## LiRuF6 (R-3)
r²SCAN shifted to the HSE06 gap results
ordinary refractive index at 589 nm: 1.74
refractive index along the c axis at 589 nm: 1.75